First-principles data

- wurtzite gallium nitride, N vacancy, charge 0, spin 1/2, about Cs symmetry, nucleus: Ga with 4 N at 1.94 to 1.95 Å, 5.57 Å from the atom with the most spin, mean of 4 alike: DD-PBE0 on HSE06 geometries (remark: the sign means little, as η is near 1) ⁶⁹Ga quadrupole coupling constant -2.00 MHz